{"compound": "Co2(CO)8/SiH3Cl thermal ALD of CoSi (Co2(CO)8 dosed first) on Co/Si-terminated CoSi(100)", "system": "doses: 10 Pa for 2 s then 100 Pa for 10 s, with 5 s purges", "method": "a mean-field microkinetic model on r2SCAN+rVV10//rev-vdW-DF2 (worse than guessing on published processes)", "remark": "this model missed its lab check; growth from the precursor alone may be false; the model has no sink for the precursor's carbon, so any that stays limits growth; the slab's lower magnetic state isn't used; no growth of CoSi, with solid SiC favoured; that may be false, as this functional puts deposition too far uphill", "net Co GPC at 100 °C [atoms/nm²]": 0.00, "net Si GPC at 100 °C [atoms/nm²]": 0.00}
{"compound": "CoSi2 thermal ALD (substrate: Si-terminated CoSi2(111), first pulse: Co(iPr-amd)2, second pulse: SiH2Cl2)", "system": "doses: 10 Pa for 2 s then 100 Pa for 10 s, with 5 s purges, iPr-amd: N,N'-diisopropylacetamidinate", "method": "a mean-field microkinetic model on r2SCAN+rVV10//rev-vdW-DF2 (worse than guessing on published processes)", "remark": "this model missed its lab check; growth from the precursor alone may be false; the precursor already loosens a ligand as it lands; the model has no sink for the precursor's carbon, so any that stays limits growth; some by-products' volatility is assumed; the precursor may be bound too weakly, as this method favours another spin; saturation is unsure, as dense layers rebuild the surface; no growth of CoSi2, with solid C favoured; that may be false, as this functional puts deposition too far uphill; not yet steady", "net Co GPC at 300 °C [atoms/nm²]": 0.0076, "net Si GPC at 300 °C [atoms/nm²]": 0.0065}